{"formula": "SnGe4SSe4", "sg": "R3m", "xc": "PET-OMat-S (machine-learned potential)", "volume per atom [Å^3/atom]": 24}
{"formula": "In5GaSe3S3", "sg": "P3m1", "case": "(0001) in-plane biaxial strain of +2.25%", "xc": "r2SCAN+D3(BJ)", "cell parameter a [angstrom]": 3.988, "length of lattice vector c [angstrom]": 24.26, "theoretical density [g cm⁻³]": 4.856, "mean NN distance [angstrom]": 2.575, "minimum first-shell distance around In [angstrom]": 2.548, "maximum distance from In to its first-shell neighbors [angstrom]": 2.796}